Task: estimate the r2SCAN result for the (10-10) face of C14 WBe2 (space group P63/mmc) (terminated by half a layer of Be, with 2 Be and W2Be beneath).
Answer: tensile surface stress averaged over directions 2.4 N/m

Task: estimate the r2SCAN result for the (10-12) surface of CaMg2N2 (space group P-3m1) (ending in N over Mg).
Answer: surface energy 1.36 J/m²